First-principles data

V2SiO4 (Fd-3m), temperature: 600 | Boltzmann equation in the hybrid HSE06 (remark: without scattering by spins) | orientation-averaged phonon thermal conductivity at 600 K calculated with the HSE06 hybrid functional: 14.0 W/m·K | lowest directional lattice thermal conductivity at 600 K from the Boltzmann transport equation with HSE06: 13.98 W/m·K | ratio of maximum to minimum directional lattice thermal conductivity at 600 K from the Boltzmann transport equation with HSE06: 1.00
LuBO3 (Imma), (112) surface | r2SCAN meta-GGA | E_surf: 0.1 J/m^2
ScNb3O6 (R-3c) | r2SCANh | ΔEf: -3.0 eV/atom
CaBeSi (P6_3/mmc) | phonons alone in r2SCAN, at 300 K | electron MFP at 300 K from r²SCAN: 9.4 nm
NaBiFeTaO6 (R3) | r2SCAN+U | G-modulus: 64 GPa | tensile modulus: 165 GPa
Ca4Al3CrSiBO14 (P1) | r2SCAN+U (remark: the magnetic order is undecided) | magnetic moment per atom: 0.1 Bohr magnetons per atom
SnGeSeS (Pmc2_1) | AMSET without the carriers' screening of phonons (r2SCAN's bands fitted to HSE06's, with spin-orbit coupling) | POP share of the total electron scattering rate at 900 K (pure crystal): 93 % | AMSET peak σS² along the most favourable axis divided by σS² along the least favourable axis at equal n-type doping and 900 K: 1.5 | maximum n-type power factor along the best axis at 900 K (AMSET): 25.0 μW/(cm K²) | electrical conductivity at an electron concentration of 10¹⁹ cm⁻³ and 900 K (AMSET): 31 S/cm | μn from AMSET at 900 K and 10¹⁹ electrons/cm³: 19 cm²/Vs
zinc-blende AlP (F-43m) | r2SCAN meta-GGA | G-modulus: 52 GPa | tensile modulus: 130 GPa
BaBi6O (P-3m1) | r2SCAN, intrinsic part, bands filled at 300 K | spin Hall conductivity σSH from the r2SCAN meta-GGA: 467 ħ/e S/cm | unconventional spin Hall conductivity (r²SCAN, spin polarisation along the spin flow): 265 ħ/e S/cm
HoNiZnSi2 (P4/nmm) | r2SCAN meta-GGA | density: 7.28 g/cm³ | total density of states (TDOS) at EF: 0.34 per eV per atom
MgCd2Sb2 (P-3m1) | r2SCAN+rVV10 | bulk modulus B: 50 GPa
Cs6TlGaSb4 (P2_1/m), (110) surface | r2SCAN meta-GGA | E_surf: 0.2 J/m^2
AgBe2AlTe4 (I-4) | DD-RSH-CAM with spin-orbit coupling | computed band gap Eg: 2.3 eV
ordered Hg0.25Cd0.75Se (P-43m), start: r²SCAN | G₀W₀@r2SCAN | smallest vertical quasi-particle gap at the G₀W₀ level with an r²SCAN reference: 1.13 eV | G₀W₀/r²SCAN gap difference Eg(direct) − Eg(fundamental): 0.00 eV
Ba2In2BrF3 (Cmcm) | r2SCAN meta-GGA | ΔEf: -2.8 eV/atom
YTh3C2As2 (R-3m) | r2SCAN meta-GGA | density: 8.86 g/cm³ | energy relative to competing phases: 16 meV/atom | total density of states (TDOS) at EF: 0.20 per eV per atom